Calculated properties

* ZrI4(g) + 4 SiH3N(CH3)2(g) → ZrSi2(s) + 4 CH3NCH2(g) + 2 SiI2(g) + 8 H2(g): r²SCAN+rVV10//rev-vdW-DF2 (remark: this method missed its lab check, putting depositions too far uphill) electronic reaction energy 9.95 eV, reaction free energy with each gas at 1 bar (200 °C) 3.50 eV, reaction free energy with each gas at 1 bar (300 °C) 2.37 eV, reaction free energy with each gas at 1 bar (400 °C) 1.23 eV
* interstitial H near the interface of pseudomorphic Si on Si0.75Ge0.25(001), 2.7 Å from interface 1 inside Si0.75Ge0.25, charge-dependent bonding: 2 Si at +1, 1 Si at -1: HSE (remark: one site in one model; a metastable level; this method missed its lab check) transition level above valence band of Si (0/-1) 0.59 eV, transition level below conduction band of Si (0/-1) 0.39 eV
* attack of H2O2 on the oxidized zirconium nitride surface model ZrF3-NHZr(OH)3 in water that cleaves Zr–N and leaves O–O intact, with 3 extra explicit water molecules and 1 M etchant, route where the new group first attaches to the metal: r²SCAN-D4/SMD//B3LYP-D4 (remark: this method missed its lab check; includes the metal's uptake of water; the metal may hold too few waters; forms with a further bridge, which can be much lower, were left out) Gibbs energy of the second intermediate relative to the separated reactants (with the bond whole and a new group other than water on the metal, 25 °C) -193.3 kJ/mol, Gibbs energy of the third transition state relative to the separated reactants (Zr-N breaks and H transfer, 25 °C) -135.4 kJ/mol
* reaction HfHCpCl2* → HfHCpCl* + Cl* on Hf/N-terminated HfN(100): r²SCAN+rVV10//rev-vdW-DF2 (remark: this method puts whole depositions too far uphill) reaction energy (each species adsorbed separately) 0.10 eV
* an extra Ir atom in silicon-rich hydrogenated amorphous silicon nitride (SiN:H) with 13% H, mean over cells' lowest sites: HSE06 on r²SCAN geometries (remark: not checked against measurements; the glass is a bond-switching model; a charge between them is left out, as it didn't stay on the guest) transition level above valence band (+3/+1) 0.24 eV
* Ru diffusion along the coincidence interface of Rh(111) with β-Si3N4(0001), matched at 25:3 surface cells, rotated by 30°, Si3N4 strained by 2% and 2%: GGA-PBEsol (remark: the same calculation in r2SCAN missed its lab check; an idealized interface) migration barrier of the pair of substitutional Ru and a vacancy on Rh sites (along [-101]) 2.60 eV, migration barrier of the pair of substitutional Ru and a vacancy on Rh sites (along [1-21]) 2.60 eV, migration barrier of the Ru interstitial or interstitialcy (along [-101]) 2.84 eV, migration barrier of the Ru interstitial or interstitialcy (along [1-21]) 2.84 eV
* P-for-Al substitution at the NiAl(110)‖w-AlN(000-1) (N-terminated) coincidence interface, one solute per 0.93 nm² of interface, lattice-matched at 8:11 surface cells with a 12.4° twist, mismatch strain of 3.7% and -2.7% taken up by AlN: GGA-PBEsol (remark: not checked against measurements; an idealized interface, with no sites tried inside the AlN) segregation energy from a substitutional site in bulk NiAl (negative if bound) (most stable site) -0.82 eV
* In-Zn-O in the amorphous phase (In:Zn at. ratio 2:1), O atom (bonded to 4 In; to 3 In without the defect; 3.56 Å from the defect) at interstitial H (charge +1; as a hydroxyl; nearest metals In at 2.6 Å, In at 2.7 Å, In at 2.8 Å, In at 2.9 Å and In at 3.0 Å): r²SCAN (remark: such values missed their lab check; a learned potential made the glass) quadrupole coupling C_Q of ¹⁷O 3.37 MHz, field-gradient asymmetry η 0.49
* diamond(111) that is otherwise H-covered, reaction CH3* + H* → CH4(g) (recombinative desorption) at two neighbouring top atoms (C-CH3 and C-H), 0.88 nm² surface cell: HSE06-D3(BJ)//r²SCAN+rVV10 (remark: its k-points omit Γ, so the gap may be too wide) calculated gap of the thin slab with its surface states (before the step) 3.72 eV, highest occupied level of the slab (before the step, relative to vacuum) -4.36 eV, lowest unoccupied level of the slab (before the step, relative to vacuum) -0.65 eV, calculated gap of the thin slab with its surface states (at the transition state) 2.60 eV, calculated gap of the thin slab with its surface states (after the step, with any gaseous product gone) 2.77 eV, highest occupied level of the slab (after the step, with any gaseous product gone, relative to vacuum) -4.35 eV
* layered hexagonal (held flat) Al0.75Sc0.25N with O on 6.25% of the anion sites and compensating vacancies on 2.08% of the cation sites, clamped to the wurtzite phase's (0001) plane at -1% biaxial strain, one quasi-random Al35Sc12N45O3 cell: LDA (remark: not checked against measurements) energy relative to the wurtzite film 308.8 meV per formula unit
* bare Ru(0001), band of the Si-H stretch of SiH bonded to three Ru (one mode per cell) at the reacting site before the step SiH3* → SiH2* + H* (earlier: SiH4 dissociates at its bond to H), 1.0 nm² cell: rev-vdW-DF2 (remark: other bonds also changed, which the equation doesn't show) mean length of the stretching bonds 1.494 Å
* Mg3CdTe4 (P-43m), Er on Mg's site, an ordered alloy: r²SCAN+rVV10 Bader charge of the Er atom (defect charge +1) 1.77 e, Bader charge of the Er atom (defect charge -1) 1.71 e